Calculated properties

nitrided SiO$_2$ layer on Si(110), Si dangling bond (backed by three Si, a centre of the Pb family) near the interface, Si side of interface 1, d = 0.8 Å by DFT-r2SCAN (remark: one site in one model; the same calculation in HSE06 failed its lab check) -> (0/-1) charge transition level above the Si VBM 0.70 eV